Simulation summary

A C atom (bonded to 2 H, O and C; one of 4 alike) of intact adsorbed Si(OEt)4 on Ru(0001) with a quarter monolayer of atomic oxygen adsorbed at hcp hollows in a (2×2) arrangement (surface coverage 0.99 nm⁻²) was studied in PBEsol ΔSCF on r2SCAN+rVV10 geometries (remark: not checked against measurements; the hole is probably overscreened in this small cell), where its core-level C 1s binding-energy shift (relative to C bonded to 2 H, O and C in gaseous Si(OEt)4, after adding the adsorbate-free surface's work function) equals -0.45 eV.